Ti2MoNi(110) (space group P4/mmm), 6.6 Å thick layer
functional: v2-sregTM
near-Fermi-level density of states (DOS, window half-width ≈ 0.2 eV): 1.162 states/eV per atom

VCo2NiSi5 (space group P3m1)
functional: PBEsol
near-Fermi-level density of states (DOS, window half-width ≈ 0.2 eV): 0.251 states/eV per atom
shear modulus (VRH average): 80.27 GPa
isotropic Young's modulus in the Voigt–Reuss–Hill (VRH) scheme: 211.1 GPa
stiffness matrix element C11: 312.7 GPa
stiffness matrix element C12: 127.2 GPa
stiffness matrix element C13: 133.0 GPa

Y2CoNi3Si4 (space group P-4m2)
functional: r2SCAN
remark: doubtful: the average over energy may be far from the value at the Fermi level itself, and can even change the other way
near-Fermi-level density of states (DOS, window half-width ≈ 0.4 eV): 0.423 states/eV per atom

Sc6InN7 (space group I4/mmm)
functional: LDA
remark: doubtful: it includes the strain energy of another functional's geometry
heat of formation: -1.99 eV/atom

Ti4Mn3Rh (space group Pmmm), Cu substituting for Mn (site 1 of 2), 1 in 12
functional: r2SCAN
remark: doubtful
near-Fermi-level density of states (DOS, window half-width ≈ 0.4 eV): 0.696 states/eV per atom
spin polarization P close to the Fermi level: -52.29 %
net magnetic moment of the simulation cell (spin only): 4.005 Bohr magnetons
maximum site-projected spin moment: 1.562 Bohr magnetons

Ti5Al11 (space group Pmm2)
functional: rSCAN
near-Fermi-level density of states (DOS, window half-width ≈ 0.4 eV): 0.630 states/eV per atom

Sc3Fe8Ga (space group R3m)
functional: PET-OMat-S (machine-learned potential)
heat of formation: -0.23 eV/atom

CdHg3ZnS5 (space group Cm), neutral mercury self-interstitial, calculated in a cell of 30 atoms
functional: HSE06
calculated widest DOS gap near the Fermi level E_F: 0.802 eV
calculated E_gap (HOMO-LUMO): 0.802 eV

Ba3Ru4Ga4 (space group I-43m)
functional: PET-MAD-S 1.6 (machine-learned potential)
shear modulus (VRH average): 24.44 GPa
isotropic Young's modulus in the Voigt–Reuss–Hill (VRH) scheme: 65.63 GPa
stiffness matrix element C11: 100.8 GPa
stiffness matrix element C12: 53.68 GPa
stiffness matrix element C44: 25.04 GPa
ν (Hill average): 0.342

CaAu2Zn2Ga2 (space group R-3m)
functional: mBEEF
near-Fermi-level density of states (DOS, window half-width ≈ 0.4 eV): 0.340 states/eV per atom

Ba3Sr2Ca (space group Pm)
functional: r2SCAN
cell volume per atom: 58.8 A^3/atom

cubic antiperovskite Sr3NSb
functional: LDA
longitudinal wave speed c_L in a polycrystal: 4.795 km/s
isotropic aggregate V_S: 2.973 km/s
Debye temperature from elastic constants: 329.0 K